First-principles data

NaBaTi2O6 [P4/mmm, No. 123] by DFT (r2SCAN) → formation energy per atom -2.9 eV per atom
CaAgSi3 [I4mm, No. 107] by rev-vdW-DF2 → formation energy per atom -0.2 eV per atom
Cs4BeBi2 [R-3m] by DFT (PBEsol) → formation energy per atom -0.3 eV per atom
SnSiSe3 [P21/c, No. 14] by rVV10 → formation energy per atom -0.4 eV per atom
Mg2CdZnSeS3 [Cm, No. 8] by PBEsol+D3(BJ) (remark: doubtful: it includes the strain energy of another functional's geometry) → formation energy per atom -1.0 eV per atom
Ba2P [Fm-3m, No. 225] by DFT (r2SCAN) → formation energy per atom -1.0 eV per atom
Ag4LiI5 [R-3m, No. 166] by hybrid DFT (HSE06) → formation energy per atom -0.6 eV per atom
IrRhCdAl [F-43m, No. 216] by RPA@r²SCAN → formation energy per atom -0.4 eV per atom
Ge4S5Te3 [P3m1] by hybrid DFT (HSE06) (remark: doubtful: it includes the strain energy of another functional's geometry) → formation energy per atom 0.0 eV per atom
InAl4P3Sb2 [R3m, No. 160] by DFT (PBEsol) → formation energy per atom -0.3 eV per atom
ScMnGe [P-62m] by DFT (PBEsol) → formation energy per atom -0.6 eV per atom
RbSrH2F [P4/mmm, No. 123] by RPA@r²SCAN → formation energy per atom -1.5 eV per atom
SiSeSF5 [Cm, No. 8] by r²SCAN+D3(BJ) → formation energy per atom -2.3 eV per atom
ScPdSi [P-6m2] by hybrid DFT (HSE06) → formation energy per atom -1.1 eV per atom
BaRuAsO6 [P312, No. 149] by DFT (r2SCAN) (remark: not the ground state) → formation energy per atom -1.8 eV per atom
Y2ZnAl6 [C2/m, No. 12] by PET-MAD-S 1.6 (machine-learned potential) → formation energy per atom -0.4 eV per atom